Computed values

Within r²SCAN+rVV10, Ba2PdS3 [#71] is found to have a Pd–S nearest-neighbor distance of 2.37 Å and a Ba–S nearest-neighbor distance of 3.13 Å.
La6RuIrPt2 [#146] was studied in r2SCAN meta-GGA, where its La–Ru nearest-neighbor distance equals 2.82 Å, its La–Ir nearest-neighbor distance equals 2.90 Å and its La–Pt nearest-neighbor distance equals 2.95 Å.
Within r2SCAN meta-GGA, Pd3Cu4Au2 [C2/m] is found to have a nearest-neighbour Cu–Cu distance of 2.61 Å, a Pd–Cu nearest-neighbor distance of 2.61 Å and a Cu–Au nearest-neighbor distance of 2.63 Å.
Within r²SCAN+rVV10, Sr4BiTe3 [Pm-3m] is found to have a Sr–Bi nearest-neighbor distance of 3.35 Å and a Sr–Te nearest-neighbor distance of 3.35 Å.
Pt2InAl [#194] was studied in r2SCAN meta-GGA, where its Pt–Al nearest-neighbor distance equals 2.54 Å and its Pt–In nearest-neighbor distance equals 2.80 Å.
Within r2SCAN meta-GGA, Sc2Ta4Zn3C3 [#15] is found to have a Ta–C nearest-neighbor distance of 2.12 Å, a Sc–C nearest-neighbor distance of 2.32 Å and a nearest-neighbour Zn–Zn distance of 2.75 Å.
Within r2SCAN meta-GGA, MnCu3Au3 [#176] is found to have a Cu–Au nearest-neighbor distance of 2.61 Å and a Mn–Au nearest-neighbor distance of 2.65 Å.
Within r2SCAN meta-GGA, CaCuGe2O6 [#15] is found to have a Ge–O nearest-neighbor distance of 1.72 Å, a Cu–O nearest-neighbor distance of 1.94 Å and a Ca–O nearest-neighbor distance of 2.34 Å.
Fr2SeBr4 [#139] was studied in r²SCAN+rVV10, where its Se–Br nearest-neighbor distance equals 2.62 Å and its Fr–Br nearest-neighbor distance equals 3.72 Å.
SrCu3Hf4O12 [Im-3] was studied in r2SCAN meta-GGA, where its Cu–O nearest-neighbor distance equals 1.99 Å, its Hf–O nearest-neighbor distance equals 2.09 Å and its Sr–O nearest-neighbor distance equals 2.74 Å.
Nb2CSe [#194] was studied in r2SCAN meta-GGA, where its Nb–C nearest-neighbor distance equals 2.22 Å and its Nb–Se nearest-neighbor distance equals 2.76 Å.
BiInSn2Se5 [Cmc21] was studied in r²SCAN+rVV10, where its In–Se nearest-neighbor distance equals 2.54 Å, its Sn–Se nearest-neighbor distance equals 2.82 Å and its Bi–Se nearest-neighbor distance equals 2.84 Å.
C6H6LaNO8S [#2] was studied in r²SCAN+rVV10, where its H–O nearest-neighbor distance equals 0.98 Å, its H–C nearest-neighbor distance equals 1.08 Å, its C–O nearest-neighbor distance equals 1.25 Å, its N–O nearest-neighbor distance equals 1.30 Å, its nearest-neighbour C–C distance equals 1.37 Å and its O–S nearest-neighbor distance equals 1.46 Å.
Cs3Zr7BCl20 [#167] was studied in r²SCAN+rVV10, where its Zr–B nearest-neighbor distance equals 2.31 Å, its Zr–Cl nearest-neighbor distance equals 2.37 Å and its Cs–Cl nearest-neighbor distance equals 3.51 Å.
Within r²SCAN+rVV10, RbAgTe [P63/mmc] is found to have an Ag–Te nearest-neighbor distance of 2.77 Å and a Rb–Ag nearest-neighbor distance of 3.74 Å.
Within r2SCAN meta-GGA, SrCu4Sn [#216] is found to have a nearest-neighbour Cu–Cu distance of 2.59 Å, a Cu–Sn nearest-neighbor distance of 3.05 Å and a Sr–Cu nearest-neighbor distance of 3.05 Å.
Y8AuSb3Te4 [#166] was studied in r²SCAN+rVV10, where its Y–Au nearest-neighbor distance equals 2.92 Å, its Y–Sb nearest-neighbor distance equals 3.02 Å and its Y–Te nearest-neighbor distance equals 3.11 Å.
Within r2SCAN meta-GGA, Tl2MnTi2S6 [#12] is found to have a Ti–S nearest-neighbor distance of 2.45 Å, a Mn–S nearest-neighbor distance of 2.55 Å and a Tl–S nearest-neighbor distance of 3.13 Å.
Within r2SCAN meta-GGA, Ti5Nb2Mo5 [#12] is found to have a Ti–Mo nearest-neighbor distance of 2.67 Å and a Nb–Mo nearest-neighbor distance of 2.69 Å.
Nb4W3Rh [#47] was studied in r2SCAN meta-GGA, where its Nb–W nearest-neighbor distance equals 2.75 Å and its Nb–Rh nearest-neighbor distance equals 2.78 Å.
Within r²SCAN+rVV10, Rb4KTl3I8 [#166] is found to have a K–I nearest-neighbor distance of 3.51 Å, a Tl–I nearest-neighbor distance of 3.51 Å and a Rb–I nearest-neighbor distance of 3.62 Å.
Nb3V3Pt2 [#155] was studied in r2SCAN meta-GGA, where its Nb–V nearest-neighbor distance equals 2.50 Å and its Nb–Pt nearest-neighbor distance equals 2.76 Å.
Within r2SCAN meta-GGA, Ti6IrIn [Pm-3] is found to have a nearest-neighbour Ti–Ti distance of 2.41 Å, a Ti–Ir nearest-neighbor distance of 2.83 Å and a Ti–In nearest-neighbor distance of 2.89 Å.
Within r²SCAN+U, Cs3MoF8 [#36] is found to have a Mo–F nearest-neighbor distance of 1.94 Å and a Cs–F nearest-neighbor distance of 2.97 Å.